MACE-MPA-0 (machine-learned potential) run on BiSO (space group I4/mmm) (remark: without LO-TO splitting) finished: highest-frequency Γ mode without LO–TO splitting = 539 cm^-1
r²SCAN+SOC run on In5P2Sb3 (space group Immm), (0 1 0)-oriented surface, 5.8 Å film finished: work function φ = 4.84 eV
r²SCAN+rVV10 run on NiCuAl2 (space group R3m), (11-20) surface, 5.5 Å film (remark: doubtful) finished: mean density of states in a window of roughly ±0.2 eV centred on E_F = 0.603 states/eV per atom
GGA-PBEsol run on Pb2SnS3 (space group Pmmn), (001) surface, 11.8 Å film finished: electron affinity (EA) = 3.34 eV